[r²SCAN+rVV10] monoclinic La3NSe3 in C2/m: Se 4p orbital occupancy per atom = 4.6, DOS-weighted average of E − E_VBM over occupied Se 4p states = -2.04 eV